Computed values

When Ge₃Br₂I₄ (P3̄m1) (biaxially strained by -2% in the (0001) plane) is calculated with LDA+SOC, the calculated lowest direct band-gap energy E_dir is 1.026 eV.
When Zn2SSe (Pmn21) (-0.8% biaxial strain in the (010) plane) is calculated with HSE06@PBE, the calculated lowest direct band-gap energy E_dir is 2.652 eV.